Calculated properties

HSE06 predicts that SrBiRuO6 (space group P312) has a calculated minimum vertical gap between the valence and conduction bands of 2.29 eV, a ρ of 6.14 g/cm3 and a formation energy ΔEcp relative to the most competing phases of 24 meV per atom.
r²SCAN+U predicts that majindeite (Mg2Mo3O8) has a shear modulus of 84 GPa and a Young modulus of 219 GPa.
r²SCAN+rVV10 predicts that TlGaSe2 (space group I4/mcm, tetragonal) has an energy liberated on incorporation of O2 of 4.55 eV per molecule and a gravimetric O2 uptake in the first step of 5.6 %.
r2SCAN gives LaAuSn (space group P63mc, hexagonal) an enthalpy of formation of -0.96 eV/atom.